Compound, Case, Method, Remark, "Fermi contact term of the C-13 hyperfine interaction on the highest-spin-density atom, charge state +1 [MHz]"
O at an interstitial site near the interface between (11-20)-oriented 4H-SiC and its SiO2 overlayer, "0.6 Å from interface 1 in a-SiO2, bonded to 2 Si for q = +2 and to 2 Si for q = -2", HSE, one site in one model; the defect moves or rebonds away from this site; this method missed its lab check, 180.6